Computed values

NbNiRh (space group Amm2) by r2SCAN -> ⟨ε$_{2}$^inter⟩ (800–2500 nm) 46
NbIr$_{2}$Pt (space group P4/mmm) by r2SCAN -> ⟨ε$_{2}$^inter⟩ (800–2500 nm) 30
Ni$_{2}$AsSe$_{2}$ (space group P6$_{3}$/mmc) by r²SCAN+rVV10 -> ⟨ε$_{2}$^inter⟩ (800–2500 nm) 37
Sc$_{2}$AgAl$_{8}$ (space group P4/mmm) by r2SCAN -> ⟨ε$_{2}$^inter⟩ (800–2500 nm) 34